Crystal & Symmetry & Method & Calculated band gap [eV] & experiment \\
\hline
Co6Be5Ge & Cmmm & HSE06 & 0.00 & - \\
lithium barium aluminum oxide (LiBa$_{2}$AlO$_{4}$) & P2$_{1}$/m, #11 & HSE06 & 5.20 & - \\
Sr2MgAu4Ga3 & P-4m2 & r2SCAN & 0.00 & - \\
alpha-Na3PO4 & P-421c & HSE06 & 6.18 & - \\
Ba1 Bi1 Na3 Sb2 Yb2 & Amm2, #38 & r2SCAN+rVV10 & 0.00 & - \\
Ra4CeMn3O12 & R-3m & HSE06 & 3.70 & - \\
intermetallic MnAu$_{3}$Zn$_{4}$ & C2/m, #12 & r2SCAN & 0.00 & - \\
sodium calcium rhenium oxide (Na$_{3}$Ca$_{2}$ReO$_{6}$) & C2/m, #12 & HSE06 & 1.83 & - \\
B2 Ge1 Ni5 O10 & Pmc2$_{1}$, #26 & HSE06 & 1.82 & - \\
WO3 & P212121 & GW (G0W0 from r2SCAN) & 3.31 & WO3 (P21/c): band gap = 2.7 eV \\
sodium lead indium chloride (NaPb$_{2}$InCl$_{6}$) & R3, #146 & HSE06 & 3.42 & - \\
KLi2CeSb2 & P-3m1 & HSE06 & 1.17 & - \\
P1 Se2 Te1 Y4 & P2/m, #10 & r2SCAN+rVV10 & 0.00 & - \\
C3 Fe1 N1 O4 Tl1 & P2$_{1}$3, #198 & r2SCAN & 2.84 & - \\
Al1 K1 O8 S2 & C2/m, #12 & HSE06 & 7.85 & - \\
strontium neptunium zirconium sulfide (Sr$_{2}$NpZrS$_{6}$) & P2$_{1}$/c, #14 & r2SCAN+rVV10 & 1.32 & - \\